Computed values

## CuAu₃Ag₆ (No. 5)
r²SCAN results
ΔH_mix relative to Au₂Ag₃ (Immm) and Cu₂Ag₃ (Immm): 2.924 meV atom⁻¹

## CuAuAg3 (C2/c)
GAM results
remark: doubtful: it includes the strain energy of another functional's geometry
ΔH_mix relative to Au₂Ag₃ (Immm) and Cu₂Ag₃ (Immm): -3.019 meV atom⁻¹